r²SCAN gives Pt4BiP in C2/m a plasma frequency of 3.11 eV, a rms Fermi velocity of 4.27 ×10⁵ m/s, a resistivity times mean free path of 24.0 ×10⁻¹⁶ Ω m², a lowest plasma frequency of 2.70 eV, a highest plasma frequency of 3.39 eV and a resistivity times mean free path along best axis of 21.4 ×10⁻¹⁶ Ω m².
r²SCAN gives Zn2Ga2Bi intermetallic in I4/mmm, No. 139 a quadrupole coupling size (Ga) of 4.58 MHz, a highest NQR line (Ga) of 2.29 MHz, a field gradient Vzz (Bi) of -12.4 ×10²¹ V/m², a field gradient's asymmetry (Bi) of 0.00, a quadrupole coupling size (Bi) of 126 MHz and a highest NQR line (Bi) of 21.0 MHz.
r²SCAN predicts that ordered PtIn0.5Al0.5 in P63/mmc, No. 194 has a states at the Fermi level per eV per atom of its element (Pt 5d) of 0.17, a states at the Fermi level per eV per atom of its element (In 5s) of 0.042, a states at the Fermi level per eV per atom of its element (In 5p) of 0.24 and a states at the Fermi level per eV per atom of its element (Al 3p) of 0.22.
r²SCAN+U gives Fe5P6TeO24 in P1, No. 1 a shear modulus of 40.4 GPa, a Young's modulus of 108 GPa, a Poisson ratio of 0.34, a density of 3.64 g/cm³, a hydrostatic bulk modulus of 110 GPa and a universal anisotropy index of 1.0.
r²SCAN predicts that Hf3O3N2 in Cmcm, No. 63 has an elastic constant (C11) of 340 GPa, an elastic constant (C12) of 151 GPa, an elastic constant (C13) of 133 GPa, an elastic constant (C22) of 332 GPa, an elastic constant (C23) of 91.8 GPa and an elastic constant (C33) of 331 GPa.
r²SCAN+rVV10 shifted to the HSE06 gap predicts that C18H17FO4 in P-1, No. 2 has a refractive index at long wavelengths of 1.92, an electronic permittivity of 3.69, a refractive index at 589 nm of 2.16, a birefringence at long wavelengths of 0.727, a birefringence at 589 nm of 1.198 and an onset of direct absorption at 1 per μm of 2.56 eV.
r²SCAN predicts that Ag4Zn3Al intermetallic in P4/mmm, No. 123 has a width of hyperbolic range of 0.00 eV and a mean interband ε2 from 800 to 2500 nm of 16.
r²SCAN predicts that the calcium platinum nitride Ca8PtN4 in F-43m, No. 216 has a cohesive energy with spin-orbit coupling of 3.98 eV/atom.